compound	symmetry	case	method	workfunction [eV]
B2 MnNi	Pm-3m	(211) surface	DFT (r2SCAN)	4.23
A15 IrV3(211) surface	Pm-3n, No. 223	-	DFT (r2SCAN)	4.30
Cu3Au-type PtNi3(221) surface	-	-	DFT (r2SCAN)	4.67
FeCo2B	Pnma	(021) surface	DFT (r2SCAN)	4.61
Hf2MoSi2	P4/mbm	(210) surface	DFT (r2SCAN)	4.28
Cu9S5(01-15) surface	R-3m, No. 166	-	DFT (r2SCAN)	4.93
NiAs2	C2/c	(100) surface, no spin	DFT (r2SCAN)	4.61
AuPd2Ti2(001) surface	Cmcm, No. 63	-	DFT (r2SCAN)	4.41
RhZr5(130) surface	Cmcm, No. 63	-	DFT (r2SCAN)	3.68
Rh3Zr2Hf(11-20) surface	P-3m1, No. 164	-	DFT (PBEsol)	3.97
SnSc4S2(023) surface	Cmcm, No. 63	-	DFT (r2SCAN)	3.15
MoScSi(210) surface	Pnma, No. 62	-	DFT (r2SCAN)	4.29
IrFe8(310) surface	I4/mmm, No. 139	-	DFT (r2SCAN)	4.03
Ru2WMg(331) surface	Fm-3m, No. 225	-	DFT (r2SCAN)	4.20
OsMn(110) surface	Pm-3m, No. 221	-	DFT (r2SCAN)	4.71
Co2Sc3Si3(010) surface	Cmcm, No. 63	-	DFT (r2SCAN)	3.31
CoTa2B2(301) surface	P4/mbm, No. 127	-	DFT (r2SCAN)	4.45
NiMg6(122) surface	P-1, No. 2	no spin	DFT (r2SCAN)	3.87
Fe4O5(132) surface	Cmcm, No. 63	-	DFT (r2SCAN)	4.01
AlB2-type thorium disilicide(21-30) surface	-	-	DFT (r2SCAN)	3.89
SnHg2Th(110) surface	Fm-3m, No. 225	-	DFT (r2SCAN)	3.86
Ir2Ge3(11-20) surface	R-3c, No. 167	-	DFT (r2SCAN)	4.65
V3B2(201) surface	P4/mbm, No. 127	-	DFT (r2SCAN)	4.52
Cr6O11(010) surface	P-1, No. 2	-	DFT (r2SCAN)	5.38